Calculated properties

compound & space group & system & method & remark & result \\
\hline
4H-SiC & - & C-B pair (C$_\text{i}$–B$_\text{Si}$), 4H polytype, charge 0, Cs symmetry, local vibrational mode: the 2nd highest of 5 & RPBE at r2SCAN's lattice & - & ω$_{harm}$ 1059 cm-1 \\
hydroxylated β-Ga2O3(010), with 5.8 terminal OH and 5.8 bridging OH per nm² & - & band of the bend of OH bonded to Ga (mixed with the bend of OH bonded to two Ga; the 3rd highest in wavenumber of 4 such; one mode per cell), 1.4 nm² cell & r2SCAN+rVV10 & such values missed their lab check in r2SCAN+rVV10; noisy force constants & harmonic vibrational wavenumber ν̃ 864 cm-1; harmonic freq. (deuterated, H → D) 652 cm-1 \\
HfO2 & Pca21 & Al on Hf's site next to Si on Hf's site, charge -3, C1 symmetry, local vibrational mode: the highest of 2, mainly a stretch of O-Si & RPBE at r2SCAN's lattice & its lab check passed, but had no case like this & ω$_{harm}$ 814 cm-1 \\
bixbyite In$_2$O$_3$ & Ia$\bar{3}$, No. 206 & N-Ga pair (N$_\text{O}$–Ga$_\text{In}$), charge -1, C1 symmetry, local vibrational mode: the only one & PBEsol at r2SCAN's lattice & its lab check passed, but had no case like this & ω$_{harm}$ 671 cm-1 \\
β-Si$_3$N$_4$(0001) surface terminated with 6.0 NH$_2$ and 6.0 NH per nm² & - & band of the rock of NH2 bonded to Si (the lower in wavenumber of 2 such; 2 modes per cell) at the reacting site after the step N-H* + MoCl5 → N-MoCl4* + HCl, cell area 1.5 nm² & PBEsol & such values missed their lab check in r2SCAN+rVV10; the product may have lower forms; less sure, as it couples to atoms that were held & intensity-weighted band center in the harmonic approximation 773 cm-1 \\
α-Al2O3 & R-3c & C on Al's site next to Ga on Al's site, charge +1, C1 symmetry, local vibrational mode: the 3rd highest of 3, mostly of atoms other than the defect's C & HSE06 at r2SCAN's lattice & its lab check passed, but had no case like this & ω$_{harm}$ 1078 cm-1 \\
AlN(10$\bar{1}$0) with all Al on-top sites singly occupied by NH$_2$ and all N on-top sites by H & - & band of the scissor of NH2 bonded to Al (2 modes per cell) at the reacting site after the step N-H* + Hf(NMe2)4 → N-Hf(NMe2)3* + HNMe2, cell area 0.9 nm² & rev-vdW-DF2 & the product may have lower forms & intensity-weighted band center in the harmonic approximation 1528 cm-1 \\
H/Si(001)-(2×1) (fully covered apart from the reacting sites) & - & band of the Si-H stretch of SiH bonded to B and two Si (one mode per cell) at the reacting site after the step BH3(g) → BH2* + H* (at the two atoms of one dimer (bare Si and bare Ge)), cell area 2.4 nm² & PBEsol & the product may have lower forms & harmonic vibrational wavenumber ν̃ 2047 cm-1 \\